First-principles data

1. amorphous InGaZnO4, O atom (bonded to 2 In and 2 Ga; 3.74 Å from the defect) at an O vacancy (charge 0; the missing O was bonded to 2 In, 1 Ga and 1 Zn; nearest metals In at 1.9 Å, Zn at 2.0 Å, Ga at 2.0 Å, In at 2.1 Å and Zn at 3.3 Å): DFT-r2SCAN (remark: not checked against measurements; a learned potential made the glass; with the core hole its sign may differ) ΔEB(O 1s, initial state) with respect to the pristine-film O average 0.33 eV, initial-state ΔBE(O 1s) vs. the same atom without the defect -0.21 eV